Relaxed structures from a DFT study of one Ta atom on free-standing pristine monolayer 1H-MoS2, at 2% biaxial tension

They can include metastable forms and reference structures, such as a clean host or a free molecule. Learned potentials proposed many of the starting structures, and made any amorphous part.

A slab (Mo27S54Ta, net moment 3 μB), relaxed in r2SCAN+rVV10:
82
Lattice="14.5613 8.407 0 -14.5613 8.407 0 0 0 17" pbc="T T F"
S 0.019 3.787 6.241
S -11.269 6.525 6.248
S 12.874 9.313 6.249
S -1.654 12.118 6.248
S -0.061 14.906 6.247
S -3.261 3.72 6.256
S 6.434 3.72 6.293
S -8.106 6.536 6.28
S -4.877 6.53 6.259
S -1.637 6.539 6.251
S 1.612 6.527 6.275
S 4.831 6.514 6.28
S 8.067 6.526 6.267
S -6.514 9.333 6.279
S -3.264 9.327 6.253
S -0.017 9.33 6.251
S 3.221 9.328 6.258
S 6.452 9.326 6.257
S 9.684 9.341 6.261
S -4.888 12.127 6.262
S 1.599 12.132 6.255
S 4.851 12.126 6.254
S 8.071 12.133 6.256
S -3.269 14.923 6.262
S 3.207 3.639 6.409
S -12.916 9.351 6.396
S -9.81 9.367 6.409
Mo -0.101 1.889 7.739
Mo 1.593 15.775 7.743
Mo -4.874 4.661 7.793
Mo -1.639 4.669 7.78
Mo 1.593 4.693 7.843
Mo 4.847 4.676 7.846
Mo 8.07 4.658 7.809
Mo -9.702 7.442 7.848
Mo -6.484 7.458 7.808
Mo -3.255 7.462 7.79
Mo -0.019 7.471 7.792
Mo 3.218 7.472 7.808
Mo 6.454 7.467 7.801
Mo 9.685 7.469 7.798
Mo 12.897 7.451 7.798
Mo -8.094 10.273 7.844
Mo -4.875 10.262 7.798
Mo -1.642 10.258 7.788
Mo 1.601 10.265 7.787
Mo 4.839 10.265 7.793
Mo 8.065 10.267 7.795
Mo 11.286 10.277 7.808
Mo -0.041 13.035 7.781
Mo -3.268 13.052 7.795
Mo 3.239 13.063 7.787
Mo 6.463 13.059 7.798
Mo 3.171 1.835 8.081
S -3.259 3.747 9.326
S -0.033 3.725 9.324
S -4.862 6.525 9.332
S -1.638 6.531 9.324
S 8.073 6.536 9.336
S -3.254 9.323 9.326
S -0.019 9.336 9.323
S 3.216 9.345 9.332
S 6.45 9.335 9.332
S 9.669 9.337 9.333
S -4.872 12.125 9.337
S -1.649 12.11 9.324
S 1.603 12.127 9.311
S 4.842 12.127 9.33
S 8.075 12.13 9.333
S -3.274 14.919 9.327
S 3.217 14.919 9.331
S 6.473 3.74 9.374
S 3.224 3.856 9.409
S -8.075 6.498 9.356
S 1.59 6.572 9.354
S 4.844 6.563 9.354
S -9.611 9.279 9.412
S -6.463 9.322 9.352
S 12.897 9.308 9.398
S -0.043 14.94 9.424
Ta 0.743 0.433 9.763
S -12.11 9.805 10.759

A slab (Mo27S54Ta, net moment 1 μB), relaxed in r2SCAN+rVV10:
82
Lattice="14.5613 8.407 0 -14.5613 8.407 0 0 0 17" pbc="T T F"
S 4.871 6.529 6.543
S 1.631 6.598 6.54
S -9.63 9.29 6.54
S -8.07 12.13 6.543
S -6.44 3.725 6.595
S 3.235 3.713 6.57
S -0.043 3.876 6.57
S -8.054 6.51 6.57
S -4.825 6.507 6.595
S -1.626 6.549 6.605
S 8.124 6.536 6.57
S -12.824 9.201 6.57
S -6.426 9.313 6.55
S -3.21 9.333 6.571
S 6.496 9.333 6.559
S 0.012 9.353 6.57
S 3.253 9.362 6.55
S -4.829 12.136 6.559
S -1.592 12.143 6.595
S 4.879 12.137 6.571
S 1.624 12.151 6.595
S 3.26 14.901 6.605
S -3.217 3.693 6.686
S 9.77 9.349 6.654
S -3.179 14.963 6.654
S -0.008 14.951 6.686
S -1.474 0.995 6.912
Mo 0.423 2.09 8.051
Mo 4.871 4.659 8.078
Mo 1.618 4.766 8.087
Mo -9.655 7.441 8.113
Mo -6.444 7.458 8.108
Mo -3.227 7.488 8.131
Mo 0.018 7.501 8.113
Mo 3.262 7.496 8.079
Mo 6.482 7.457 8.089
Mo -11.223 10.194 8.087
Mo -8.037 10.253 8.079
Mo -4.832 10.264 8.095
Mo -1.602 10.271 8.117
Mo 1.638 10.273 8.108
Mo 4.874 10.267 8.095
Mo 8.081 10.262 8.128
Mo -3.233 13.043 8.128
Mo 3.272 13.044 8.131
Mo -6.461 13.061 8.089
Mo 6.495 13.06 8.117
Mo -4.854 4.663 8.166
Mo -1.656 4.737 8.191
Mo 9.705 7.449 8.154
Mo 0.012 13.048 8.166
Mo 1.676 15.78 8.191
Mo 11.293 10.276 8.272
Mo -1.614 15.818 8.272
S 3.254 3.725 9.596
S 4.863 6.522 9.613
S 8.066 6.503 9.646
S 1.663 6.602 9.635
S -9.611 9.315 9.635
S -6.439 9.332 9.631
S 3.264 9.341 9.631
S 6.458 9.312 9.639
S -8.08 12.127 9.613
S -4.867 12.113 9.639
S -3.269 3.768 9.745
S -8.05 6.52 9.652
S -4.85 6.553 9.671
S -1.612 6.621 9.689
S 9.599 9.31 9.707
S -3.229 9.355 9.653
S 0.023 9.352 9.652
S -1.62 12.107 9.674
S 1.652 12.106 9.671
S 4.888 12.11 9.653
S 8.076 12.127 9.674
S -3.298 14.834 9.707
S 0.03 14.868 9.745
S 3.329 14.877 9.689
S 0.027 3.954 9.776
S -12.723 9.223 9.776
S 12.451 9.034 10.174
Ta -0.185 1.74 10.46

A slab (Mo27S54Ta, net moment 3 μB), relaxed in r2SCAN+rVV10:
82
Lattice="14.5613 8.407 0 -14.5613 8.407 0 0 0 17" pbc="T T F"
S -0.001 3.975 6.639
S -6.486 3.749 6.787
S -3.273 3.707 6.817
S 3.27 3.707 6.817
S 6.483 3.748 6.787
S -8.055 6.532 6.794
S -4.819 6.545 6.8
S 4.816 6.545 6.8
S 8.053 6.532 6.794
S -1.623 6.574 6.811
S 1.62 6.574 6.81
S -12.742 9.237 6.828
S 12.74 9.237 6.828
S -9.635 9.331 6.822
S -6.408 9.336 6.782
S 6.406 9.336 6.781
S 9.633 9.331 6.822
S -3.185 9.372 6.831
S 3.182 9.372 6.831
S -4.831 12.149 6.822
S 4.829 12.149 6.822
S -11.299 6.531 6.877
S 11.296 6.531 6.877
S -0.001 9.378 6.86
S -1.563 12.209 6.91
S 1.561 12.209 6.91
S -0.001 15.062 7.062
Mo 0 1.901 7.801
Mo -8.081 4.672 8.336
Mo -4.862 4.676 8.337
Mo -1.653 4.675 8.311
Mo 1.651 4.675 8.311
Mo 4.86 4.676 8.337
Mo 8.078 4.672 8.336
Mo -6.434 7.47 8.328
Mo 6.431 7.47 8.328
Mo -8.008 10.278 8.317
Mo -4.826 10.274 8.347
Mo 4.824 10.274 8.347
Mo 8.006 10.278 8.316
Mo -9.624 7.451 8.365
Mo -3.219 7.49 8.355
Mo -0.001 7.48 8.365
Mo 3.216 7.49 8.355
Mo 9.622 7.452 8.365
Mo -11.199 10.264 8.408
Mo -1.604 10.302 8.408
Mo 1.602 10.302 8.408
Mo 11.196 10.265 8.408
Mo -3.256 13.07 8.4
Mo 3.254 13.07 8.4
Mo -12.762 7.497 8.544
Mo 12.759 7.496 8.544
Mo -0.001 13.147 8.5
S -0.001 3.482 9.665
S -3.262 3.756 9.881
S 3.259 3.756 9.881
S -8.017 6.524 9.886
S -4.839 6.541 9.877
S -1.616 6.513 9.878
S 1.614 6.513 9.878
S 4.836 6.541 9.877
S 8.015 6.524 9.885
S -9.519 9.342 9.878
S -6.423 9.332 9.87
S -3.23 9.344 9.909
S -0.001 9.332 9.933
S 3.228 9.344 9.909
S 6.421 9.332 9.87
S 9.517 9.342 9.878
S -8.078 12.143 9.866
S -4.889 12.123 9.896
S 4.887 12.123 9.895
S 8.076 12.142 9.866
Ta -0.001 1.005 10.027
S -11.162 6.462 9.967
S 11.159 6.462 9.967
S -1.635 12.16 9.972
S 1.633 12.16 9.972
S -0.001 15.137 10.083
S -12.272 9.147 10.361
S 12.271 9.148 10.36

A slab (Mo27S54Ta, net moment 3 μB), relaxed in r2SCAN+rVV10:
82
Lattice="14.5613 8.407 0 -14.5613 8.407 0 0 0 17" pbc="T T F"
S 0.143 4.431 6.505
S -2.987 3.54 6.904
S 3.303 3.734 6.945
S -1.606 6.814 6.905
S -11.267 6.508 7
S -8.04 6.51 6.957
S -4.784 6.525 6.953
S 4.854 6.569 7.017
S 1.705 6.749 6.971
S 9.636 9.224 7.043
S -9.704 9.321 6.999
S -6.444 9.319 6.979
S 6.457 9.323 7.019
S -3.211 9.42 7.043
S 3.242 9.417 7.045
S -8.084 12.131 7.003
S 4.881 12.135 7.013
S 8.152 12.101 6.96
S 8.044 6.488 7.051
S 12.675 8.938 7.139
S 0.027 9.474 7.059
S -4.883 12.103 7.065
S -1.599 12.195 7.149
S 1.601 12.209 7.112
S -3.357 14.792 7.122
S 1.445 1.021 7.237
S -0.006 14.983 7.26
Mo -0.708 2.495 7.441
Mo -1.544 4.936 8.328
Mo 1.701 4.789 8.368
Mo -4.757 4.63 8.451
Mo -8.019 4.653 8.503
Mo 4.853 4.676 8.528
Mo -9.637 7.43 8.525
Mo -6.424 7.435 8.488
Mo -3.21 7.519 8.525
Mo 0.026 7.577 8.531
Mo -8.066 10.242 8.517
Mo 8.075 10.254 8.542
Mo 3.298 1.902 8.568
Mo 9.601 7.376 8.639
Mo 3.265 7.543 8.568
Mo 6.446 7.458 8.572
Mo 11.216 10.103 8.598
Mo -4.876 10.24 8.571
Mo -1.604 10.311 8.631
Mo 1.65 10.332 8.621
Mo 4.876 10.288 8.567
Mo -6.518 13.031 8.587
Mo 3.305 13.082 8.586
Mo -12.713 7.434 8.669
Mo -3.321 12.983 8.671
Mo 0.022 13.108 8.71
Mo -1.88 15.642 8.802
Ta -0.12 0.887 9.32
S -0.019 3.517 9.513
S -3.088 3.764 9.922
S -6.37 3.754 10.024
S 3.204 3.785 10.027
S -8.002 6.504 10.042
S -4.805 6.471 10.011
S 1.624 6.54 10.03
S 4.838 6.53 10.098
S 7.979 6.474 10.149
S -1.574 6.588 10.05
S -9.624 9.318 10.053
S -6.479 9.265 10.064
S -3.249 9.327 10.116
S 6.468 9.343 10.099
S 9.562 9.3 10.143
S 0.033 9.371 10.14
S 3.274 9.377 10.135
S -8.138 12.091 10.083
S 4.953 12.148 10.087
S -11.138 6.477 10.159
S -4.956 12.039 10.156
S -1.625 12.132 10.211
S 1.692 12.176 10.179
S 0.072 15.056 10.215
S -3.485 14.741 10.285
S -12.568 9.248 10.379
S 12.44 9.054 10.495

A slab (Mo27S54Ta, net moment 3 μB), relaxed in r2SCAN+rVV10:
82
Lattice="14.5613 8.407 0 -14.5613 8.407 0 0 0 17" pbc="T T F"
S -0.044 3.984 6.943
S -11.032 6.379 6.877
S 7.971 6.448 6.95
S -1.586 6.841 6.878
S -12.678 9.148 6.89
S 9.501 9.196 6.889
S 12.721 9.233 6.936
S -3.424 14.834 6.895
S -6.39 3.695 6.965
S -3.106 3.682 7.02
S 3.204 3.693 6.97
S -7.939 6.474 6.952
S -4.769 6.523 6.963
S 4.797 6.501 6.963
S 1.617 6.617 6.969
S -9.603 9.271 6.966
S -6.427 9.302 6.954
S 6.422 9.279 6.956
S -3.222 9.438 6.958
S 3.234 9.366 6.956
S 0.036 9.483 6.953
S -8.131 12.085 6.962
S -4.909 12.11 6.955
S 4.961 12.072 6.954
S -1.598 12.221 6.969
S 1.664 12.208 6.968
S 0.042 15.076 7.031
Ta 0.144 0.446 8.499
Mo -1.312 2.695 8.498
Mo -7.988 4.613 8.5
Mo 4.813 4.626 8.5
Mo -4.784 4.656 8.499
Mo 1.642 4.741 8.499
Mo -1.552 5.16 8.499
Mo -12.476 7.244 8.5
Mo 12.619 7.297 8.5
Mo -9.534 7.372 8.5
Mo -6.374 7.44 8.5
Mo 6.405 7.413 8.5
Mo 9.556 7.368 8.5
Mo 3.222 7.509 8.5
Mo -3.203 7.587 8.5
Mo 0.014 7.648 8.5
Mo 10.974 10.038 8.499
Mo -11.207 10.22 8.5
Mo -8.038 10.216 8.5
Mo 4.865 10.236 8.5
Mo 8.032 10.207 8.5
Mo -4.86 10.281 8.5
Mo -1.596 10.37 8.5
Mo 1.653 10.352 8.5
Mo -6.536 13.018 8.5
Mo -3.309 13.047 8.5
Mo 3.383 13.015 8.5
Mo 0.037 13.148 8.5
S -6.39 3.695 10.035
S -3.106 3.682 9.977
S 3.203 3.693 10.03
S -7.939 6.473 10.047
S -4.769 6.522 10.037
S 4.797 6.501 10.037
S 1.617 6.617 10.03
S -9.603 9.271 10.034
S -6.427 9.302 10.046
S 6.422 9.279 10.044
S -3.223 9.438 10.042
S 3.234 9.366 10.044
S 0.036 9.483 10.048
S -8.131 12.085 10.038
S -4.909 12.11 10.045
S 4.961 12.072 10.046
S -1.598 12.221 10.032
S 1.664 12.208 10.032
S 0.042 15.077 9.969
S -0.044 3.983 10.055
S -11.032 6.379 10.123
S 7.971 6.448 10.051
S -1.586 6.84 10.121
S -12.678 9.148 10.109
S 9.501 9.197 10.111
S 12.722 9.235 10.062
S -3.424 14.834 10.105

A slab (Mo27S54Ta, net moment 3 μB), relaxed in r2SCAN+rVV10:
82
Lattice="14.5613 8.407 0 -14.5613 8.407 0 0 0 17" pbc="T T F"
S -12.263 8.941 6.585
S 0.389 3.172 6.716
S 12.547 9.273 6.789
S 0.022 15.149 6.894
S 3.314 3.727 6.964
S 11.159 6.465 6.969
S -9.445 9.247 7.019
S 9.494 9.278 7.04
S 1.672 12.149 7.007
S -1.624 12.187 7.021
S 3.553 14.708 6.953
S -7.931 6.464 7.108
S 1.532 6.537 7.053
S 4.823 6.519 7.052
S 8.008 6.495 7.07
S -6.391 9.315 7.124
S 3.23 9.32 7.054
S 6.436 9.296 7.099
S -3.247 9.416 7.122
S -0.01 9.384 7.072
S 4.953 12.04 7.086
S -8.064 12.106 7.068
S -4.888 12.135 7.08
S -6.423 3.714 7.153
S -3.175 3.792 7.185
S -4.795 6.568 7.199
S -1.685 6.683 7.202
Ta 0.278 0.791 7.716
Mo -1.207 2.953 8.33
Mo 12.75 7.41 8.433
Mo -11.152 10.19 8.402
Mo 1.976 15.662 8.408
Mo 1.606 4.623 8.488
Mo 0.036 13.146 8.483
Mo 4.845 4.631 8.565
Mo 8.059 4.657 8.62
Mo -9.568 7.374 8.585
Mo 3.192 7.446 8.577
Mo 6.418 7.428 8.622
Mo 9.617 7.424 8.597
Mo -8.013 10.25 8.625
Mo 4.844 10.209 8.63
Mo 11.047 10.158 8.576
Mo 1.627 10.309 8.569
Mo -1.607 10.365 8.607
Mo 3.338 12.988 8.584
Mo -3.263 13.1 8.578
Mo -4.867 4.684 8.73
Mo -6.416 7.47 8.696
Mo -0.019 7.571 8.665
Mo 8.025 10.224 8.669
Mo -4.846 10.33 8.663
Mo 6.517 13.019 8.662
Mo -3.254 7.648 8.751
Mo -1.823 5.136 8.952
S -12.892 9.241 9.713
S -1.509 0.986 9.786
S 0.054 15.038 9.901
S 3.188 3.628 10.002
S 6.438 3.721 10.148
S -0.071 3.925 10.13
S 1.61 6.479 10.092
S 4.784 6.482 10.126
S 11.299 6.547 10.119
S -9.676 9.294 10.075
S 3.186 9.307 10.128
S 0.036 9.467 10.146
S 1.603 12.196 10.072
S -1.551 12.267 10.082
S 3.377 14.843 10.132
S -3.335 3.667 10.236
S -8.034 6.493 10.197
S 8.029 6.501 10.162
S 9.606 9.238 10.213
S 6.411 9.268 10.191
S -6.443 9.364 10.212
S -3.217 9.536 10.227
S 4.876 12.061 10.176
S 8.078 12.106 10.231
S -4.857 12.204 10.166
S -4.845 6.58 10.268
S -1.605 6.941 10.415

A slab (Mo27S54Ta, net moment 3 μB), relaxed in r2SCAN+rVV10:
82
Lattice="14.5613 8.407 0 -14.5613 8.407 0 0 0 17" pbc="T T F"
S -12.49 9.6 5.873
Ta 0.88 0.509 7.557
S -1.568 0.922 7.948
S 0.014 14.996 7.947
S -6.478 3.739 7.981
S 0.012 3.716 8.036
S 3.194 3.699 7.993
S 6.45 3.724 7.974
S -3.23 3.752 7.993
S -8.095 6.537 7.992
S -4.857 6.535 7.984
S -1.617 6.529 7.993
S 1.613 6.536 7.992
S 4.837 6.525 7.977
S 8.08 6.535 7.972
S 11.322 6.537 7.98
S -11.337 6.56 8.036
S -9.761 9.324 7.993
S -6.492 9.334 7.978
S -3.245 9.334 7.975
S -0.002 9.336 7.98
S 3.231 9.341 7.983
S 6.46 9.337 7.975
S 9.703 9.346 7.977
S -4.863 12.138 7.972
S -1.616 12.138 7.977
S 1.634 12.142 7.993
S 4.845 12.15 7.993
Mo 3.178 1.835 9.522
Mo -3.238 1.876 9.512
Mo -4.858 4.667 9.521
Mo 1.614 4.676 9.539
Mo 4.836 4.654 9.515
Mo 8.077 4.664 9.507
Mo -9.706 7.467 9.539
Mo -6.474 7.47 9.519
Mo -3.24 7.472 9.519
Mo -0.004 7.476 9.526
Mo 3.231 7.473 9.519
Mo 6.461 7.465 9.509
Mo 9.702 7.472 9.508
Mo 12.929 7.465 9.53
Mo -8.114 10.269 9.516
Mo -4.866 10.271 9.509
Mo -1.625 10.271 9.509
Mo 1.613 10.274 9.52
Mo 4.851 10.273 9.519
Mo 8.082 10.272 9.509
Mo -3.24 13.074 9.508
Mo 0.005 13.074 9.512
Mo 6.472 13.073 9.526
Mo -1.621 4.678 9.551
Mo 3.24 13.072 9.551
Mo -0.051 1.908 9.651
Mo 1.626 15.817 9.65
S 6.458 3.729 11.046
S 4.847 6.527 11.049
S 8.081 6.533 11.042
S -6.486 9.342 11.049
S -3.247 9.344 11.048
S 6.468 9.331 11.048
S 9.701 9.346 11.044
S -4.864 12.14 11.042
S -1.617 12.136 11.043
S 1.605 0.927 11.102
S -3.249 3.725 11.064
S 3.226 3.708 11.059
S 0.012 3.812 11.127
S -11.254 6.512 11.127
S -8.076 6.535 11.065
S -4.856 6.537 11.056
S 11.307 6.528 11.051
S -1.627 6.556 11.068
S 1.622 6.553 11.064
S -9.738 9.348 11.059
S -0.01 9.345 11.055
S 3.233 9.341 11.056
S 12.884 9.311 11.095
S 1.601 12.138 11.064
S 4.864 12.127 11.068
S 8.088 12.134 11.056
S -0.056 14.91 11.095

A slab (Mo27S54Ta, net moment 3 μB), relaxed in r2SCAN+rVV10:
82
Lattice="14.5613 8.407 0 -14.5613 8.407 0 0 0 17" pbc="T T F"
S 0.001 14.108 6.284
S -1.759 12.044 7.419
S 1.756 12.045 7.419
S -1.608 0.98 7.486
S 1.61 0.981 7.484
S 0 3.781 7.549
S -1.62 6.537 7.543
S 1.619 6.539 7.543
S 11.153 6.576 7.55
S -3.267 9.314 7.522
S -0.001 9.313 7.501
S 3.265 9.315 7.522
S -4.922 12.135 7.535
S 4.919 12.137 7.535
S -6.457 3.738 7.565
S 6.455 3.738 7.564
S -3.253 3.758 7.558
S 3.252 3.761 7.557
S -8.012 6.535 7.568
S -4.838 6.544 7.558
S 4.836 6.545 7.558
S 8.009 6.536 7.568
S -11.158 6.578 7.551
S -9.66 9.332 7.593
S -6.475 9.336 7.56
S 6.473 9.338 7.561
S 9.659 9.332 7.594
Ta -0.002 15.88 7.636
Mo -0.001 12.998 8.721
Mo -1.637 10.265 9.021
Mo 1.635 10.266 9.021
Mo -3.289 13.075 9.03
Mo 3.285 13.077 9.03
Mo -3.269 1.906 9.097
Mo 0.004 1.948 9.083
Mo 3.268 1.909 9.096
Mo -8.05 4.674 9.104
Mo -4.85 4.688 9.101
Mo -1.622 4.685 9.092
Mo 1.621 4.687 9.092
Mo 4.848 4.689 9.101
Mo 8.048 4.673 9.103
Mo -9.575 7.446 9.142
Mo 9.572 7.446 9.143
Mo -6.428 7.475 9.111
Mo -3.224 7.477 9.086
Mo -0.001 7.476 9.069
Mo 3.222 7.478 9.086
Mo 6.425 7.475 9.111
Mo -8.071 10.286 9.11
Mo -4.861 10.269 9.076
Mo 4.858 10.27 9.077
Mo 8.069 10.287 9.11
Mo -12.52 7.633 9.192
Mo 12.515 7.626 9.192
S -0.002 15.035 10.013
S -1.544 12.206 10.447
S 1.541 12.207 10.447
S -6.46 3.743 10.649
S 6.458 3.743 10.648
S -3.25 3.758 10.638
S 0 3.774 10.636
S 3.249 3.76 10.638
S -4.815 6.55 10.644
S -1.607 6.556 10.624
S 1.605 6.558 10.624
S 4.812 6.551 10.644
S -9.673 9.357 10.647
S -6.446 9.353 10.641
S -3.215 9.364 10.603
S -0.001 9.374 10.571
S 3.213 9.365 10.604
S 6.444 9.354 10.641
S 9.671 9.356 10.648
S -4.853 12.131 10.6
S 4.85 12.133 10.6
S -1.658 1.051 10.668
S 1.661 1.054 10.67
S -7.992 6.517 10.676
S 7.988 6.517 10.676
S -3.403 14.839 10.716
S 3.398 14.842 10.715

A slab (Mo27S54Ta, net moment 3 μB), relaxed in r2SCAN+rVV10:
82
Lattice="14.5613 8.407 0 -14.5613 8.407 0 0 0 17" pbc="T T F"
S -1.621 1.524 6.615
S 0.511 14.649 6.614
Ta 13.247 7.648 6.712
S 1.679 0.971 6.951
S 0.044 3.89 7.032
S -11.17 6.502 7.033
S 6.466 3.734 7.125
S -3.285 3.835 7.083
S 3.254 3.778 7.069
S -8.043 6.519 7.107
S 4.835 6.544 7.126
S -4.854 6.559 7.126
S -1.626 6.585 7.103
S 1.623 6.59 7.107
S -9.663 9.337 7.069
S -6.477 9.324 7.127
S -3.251 9.342 7.135
S -0.006 9.346 7.121
S 3.253 9.332 7.126
S 6.464 9.329 7.135
S 9.675 9.31 7.123
S -1.663 12.132 7.123
S 1.678 12.052 7.083
S 4.89 12.114 7.103
S 8.09 12.137 7.121
S 8.03 6.521 7.162
S -4.9 12.101 7.163
S 11.225 6.481 7.262
Mo -12.856 7.458 8.449
Mo -3.232 1.915 8.55
Mo 0.03 1.952 8.45
Mo 0.043 13.059 8.549
Mo 3.246 1.875 8.554
Mo -1.613 4.708 8.609
Mo 1.631 4.71 8.615
Mo 4.838 4.668 8.649
Mo -9.668 7.466 8.616
Mo -8.101 10.264 8.65
Mo 3.27 13.064 8.609
Mo 8.047 4.647 8.693
Mo -4.865 4.694 8.656
Mo -6.47 7.465 8.667
Mo -3.236 7.479 8.667
Mo -0.004 7.487 8.654
Mo 3.229 7.479 8.667
Mo 6.426 7.465 8.681
Mo 9.605 7.456 8.725
Mo -4.885 10.241 8.681
Mo -1.622 10.275 8.659
Mo 1.632 10.254 8.655
Mo 4.858 10.273 8.666
Mo 8.087 10.273 8.659
Mo -3.303 12.999 8.726
Mo 6.481 13.069 8.655
Mo -1.84 15.749 9.018
S 1.581 0.913 9.991
S -1.569 1.03 10.062
S -3.223 3.73 10.138
S 0.015 3.718 10.098
S 3.213 3.705 10.146
S -11.335 6.562 10.098
S -9.747 9.338 10.146
S 1.618 12.159 10.138
S 0.108 14.94 10.063
S -6.469 3.734 10.197
S 6.426 3.711 10.205
S -8.095 6.53 10.19
S -4.85 6.54 10.209
S -1.613 6.533 10.187
S 1.608 6.54 10.19
S 4.816 6.521 10.21
S 7.993 6.522 10.241
S -6.507 9.318 10.21
S -3.233 9.337 10.208
S -0.002 9.346 10.197
S 3.239 9.344 10.209
S 6.469 9.347 10.207
S 9.74 9.382 10.173
S -4.918 12.069 10.242
S -1.567 12.153 10.173
S 4.851 12.152 10.187
S 11.038 6.374 10.386

A slab (Mo27S54Ta, net moment 3 μB), relaxed in r2SCAN+rVV10:
82
Lattice="14.5613 8.407 0 -14.5613 8.407 0 0 0 17" pbc="T T F"
S -12.738 9.221 6.639
S 3.227 3.782 6.816
S 0.011 3.964 6.827
S 4.869 6.544 6.786
S 8.065 6.511 6.793
S 1.644 6.607 6.821
S 12.752 9.219 6.828
S -9.676 9.326 6.81
S -6.472 9.28 6.831
S -3.244 9.317 6.822
S 0.011 9.375 6.793
S 3.263 9.399 6.781
S 6.487 9.359 6.822
S -8.103 12.108 6.8
S -4.891 12.09 6.781
S -1.615 12.126 6.786
S 1.641 12.172 6.8
S 4.906 12.173 6.831
S -3.283 14.888 6.821
S -0.045 14.929 6.816
S 3.263 14.925 6.811
S -6.388 3.752 6.91
S -8.059 6.52 6.86
S -4.826 6.457 6.91
S -1.612 6.567 6.876
S 9.685 9.32 6.876
S -3.136 3.678 7.061
Mo 0.028 1.854 7.801
Mo 3.256 1.895 8.31
Mo 4.861 4.675 8.337
Mo 3.278 7.543 8.316
Mo 6.467 7.463 8.335
Mo -4.871 10.251 8.347
Mo -1.613 10.283 8.335
Mo 1.634 10.31 8.328
Mo 4.866 10.301 8.347
Mo -6.495 13.045 8.327
Mo -3.276 13.005 8.316
Mo -0.001 13.068 8.337
Mo 1.603 15.848 8.311
Mo -8.06 4.67 8.408
Mo 1.671 4.787 8.407
Mo -6.457 7.447 8.408
Mo 9.645 7.41 8.364
Mo -9.703 7.469 8.365
Mo -3.234 7.493 8.4
Mo 0.023 7.557 8.364
Mo -8.085 10.25 8.355
Mo 8.072 10.262 8.4
Mo 3.259 13.085 8.355
Mo -1.692 15.774 8.407
Mo -4.794 4.636 8.5
Mo -1.506 4.816 8.543
Mo 11.253 10.105 8.543
S 1.397 1.061 9.664
S 3.264 3.748 9.88
S -8.098 6.543 9.933
S 8.039 6.482 9.885
S -11.348 6.554 9.878
S 4.858 6.55 9.865
S 1.712 6.703 9.877
S -6.474 9.334 9.909
S 6.436 9.321 9.895
S -9.733 9.352 9.878
S -3.237 9.381 9.895
S 0.023 9.412 9.885
S 3.251 9.388 9.87
S -8.097 12.128 9.876
S -4.888 12.106 9.87
S -1.626 12.133 9.865
S 4.859 12.148 9.909
S 1.626 12.156 9.877
S -3.331 14.781 9.877
S 0.003 14.914 9.88
Ta -0.748 2.3 10.027
S -4.832 6.544 9.972
S -1.603 6.72 9.966
S 9.557 9.236 9.966
S 8.095 12.12 9.972
S -3.071 3.64 10.082
S 0.167 4.416 10.361
S 12.439 8.857 10.359

A slab (Mo27S54Ta, net moment 3 μB), relaxed in r2SCAN+rVV10:
82
Lattice="14.5613 8.407 0 -14.5613 8.407 0 0 0 17" pbc="T T F"
S -12.415 8.868 6.505
S 2.94 3.619 6.904
S -9.476 9.192 6.906
S -0.037 14.888 6.946
S 4.784 6.505 6.96
S 8.039 6.51 6.958
S 11.304 6.544 7
S 1.551 6.658 7.044
S -6.417 9.279 7.044
S 6.449 9.321 7.014
S 9.651 9.306 7.001
S 3.226 9.362 7.02
S -8.138 12.089 6.953
S -4.888 12.129 6.98
S -1.633 12.144 7.004
S 1.642 12.127 7.017
S 4.915 12.099 7.046
S 3.373 14.764 6.972
S -6.407 3.717 7.113
S -0.217 4.169 7.141
S -7.989 6.448 7.06
S -1.693 6.719 7.123
S -3.258 9.385 7.066
S -0.023 9.405 7.053
S -1.456 1.04 7.24
S -4.82 6.495 7.15
S -3.202 3.722 7.262
Mo 0.896 2.168 7.44
Mo -11.134 10.077 8.327
Mo 1.677 15.747 8.368
Mo 4.769 4.607 8.452
Mo 8.031 4.647 8.489
Mo -9.632 7.398 8.532
Mo 6.42 7.419 8.504
Mo 9.634 7.432 8.527
Mo 3.223 7.495 8.543
Mo -8.064 10.229 8.525
Mo -3.278 13.072 8.518
Mo 0.003 13.074 8.528
Mo 1.522 4.851 8.598
Mo -6.449 7.442 8.632
Mo -0.032 7.612 8.64
Mo 4.852 10.249 8.568
Mo 8.057 10.212 8.587
Mo -4.875 10.311 8.572
Mo -1.637 10.338 8.588
Mo 1.616 10.303 8.573
Mo 3.28 13.016 8.568
Mo 6.503 13.02 8.622
Mo -1.621 15.808 8.569
Mo -4.84 4.635 8.712
Mo -3.276 7.593 8.673
Mo 11.176 10.094 8.67
Mo -1.695 5.015 8.803
Ta -0.79 2.461 9.321
S 1.434 1.059 9.512
S 3.184 3.594 9.922
S 6.388 3.727 10.012
S 4.817 6.441 10.025
S 8.014 6.479 10.043
S 0.057 14.948 10.028
S 3.232 14.939 10.031
S -8.082 6.494 10.141
S 1.654 6.684 10.143
S -9.689 9.277 10.051
S 3.238 9.343 10.099
S 6.425 9.252 10.088
S -6.48 9.358 10.117
S 4.864 12.092 10.136
S -4.918 12.187 10.066
S -1.64 12.21 10.084
S 1.617 12.161 10.098
S -3.299 14.883 10.054
S -3.178 3.618 10.217
S -4.862 6.55 10.212
S 9.559 9.208 10.16
S -3.277 9.481 10.158
S -0.002 9.468 10.15
S 8.078 12.062 10.181
S -1.672 6.856 10.286
S 12.674 9.061 10.38
S 0.002 4.314 10.495
